Computed values

PBEsol predicts that a V<sub>Sr</sub> (q = 0) center in KSrNbPO<sub>6</sub> (F-43m) (40-site supercell) has an electronic density of states near the Fermi level (within about 0.4 eV) of 0.290 states/eV per atom.